Computed values

1. Al5Mg2Ba2LiN8 [P-1, #2], (100) surface: r2SCAN meta-GGA (remark: about 1.7 eV more on a face of like energy) CBM depth below vacuum (semi-local functional) -0.69 eV, VBM depth below vacuum (semi-local functional) 2.24 eV
2. V4CdMg3F16 [Immm, #71]: r2SCAN+U mass density 3.93 g/cc, ΔE vs. competing phases 20 meV/atom
3. CuPt4Ba [P-6m2, #187], (11-22) surface: r2SCAN meta-GGA work function 4.1 eV
4. Re6C2N [Cmcm, #63], dilute solid solution of copper: r2SCAN meta-GGA solution enthalpy ΔH_sol of copper 2.28 eV, Cu solution enthalpy at saturation 2.62 eV, ΔV_rel(Cu) -0.9 Å³, heat of solution at saturation minus that from the element 0.34 eV
5. Cu3Pd [P4/nmm, #129]: r2SCAN meta-GGA mass density 9.98 g/cc, ΔE vs. competing phases 70 meV/atom, cohesive energy of the solid 3.98 eV atom⁻¹, DOS(E_F) 0.34 per eV per atom
6. Sn3MoTe3O2F16 [C2]: r2SCAN meta-GGA r2SCAN high-frequency relative permittivity 3.24
7. Sc22RbC17 [P-1, #2]: r2SCAN meta-GGA mass density 3.38 g/cc, cohesive energy of the solid 5.99 eV atom⁻¹, DOS(E_F) 0.363 per eV per atom
8. Hf3CBi2N [R3m, #160], (0001) surface: r2SCAN meta-GGA (remark: on the second side of (0001), nearest to Bi) energy barrier for dissociating gaseous H2 on the surface (r²SCAN) 3.08 eV, H2 dissociation TS energy (r2SCAN) 3.08 eV